We ran r2SCAN on magnesite (magnesium carbonate) and found that its energy of formation is -2.2 eV per atom. Experiment gives it a formation enthalpy of -1095.8 kJ/mol (298 K).